First-principles data

PtNiCuAl3 [P4mm] / DFT-r2SCAN / a-axis lattice constant 2.979 Å / cell parameter along the c axis 8.816 Å / mass density 8.454 g/cc / mean NN distance 2.545 Å
Mg₃Zn₃S₂Se₂Te₂ [C2] / DFT-PBEsol / electron band mass 0.15 m_e
Na₂La₄Ta₂S₁₁O [P1] / DFT-r2SCAN / relative permittivity ε_r (electronic contribution, averaged over directions) 6.881 / direction-averaged n(0) 2.623
Ca₅VO₆ [C2/m], -1% uniaxial strain along [010] / DFT-PBEsol (remark: not the ground state; without LO-TO splitting) / top zone-centre optical mode 480 1/cm
zincblende magnesium selenide [F4̄3m], +2.4% biaxial strain in the (111) plane / DD-RSH-CAM / calculated lowest direct band-gap energy E_dir 3.959 eV; vs experimental value: unstrained MgSe (zinc blende, F-43m): band gap 4.05 eV (300 K)
HfCo₃ [Pm3̄m], on the lattice of HfIr3 / DFT-HSE06 / magnetization M 1.25 Bohr magnetons per atom; vs experimental value: unstrained HfCo3 (C15, Fd-3m): saturation moment per atom 0.09 μB
BeS [P42/mnm] / DFT-HSE06 / calculated E_g 4.30 eV; vs experimental value: BeS (F-43m): band gap 5.5 eV
VWGe [P6̄2m] / HSE03 / calculated E_g 0.00 eV
Rb3NbSeTe3 [R3m], +1.2% biaxial strain in the (0001) plane / PET-MAD-S 1.6 (machine-learned potential) / average volume per atom 42.4 Å3/atom
CsRbSrSe₂O₈ [R3m] / r2SCAN+D3(BJ) / calculated lowest direct band-gap energy E_dir 4.867 eV
CsYIn₂Br₆ [R3] / PET-OMat-S (machine-learned potential) / average volume per atom 43.0 Å3/atom
BeAu₂I₃Br [Cm] / SevenNet-l3i5 (machine-learned potential) / bulk modulus 7 GPa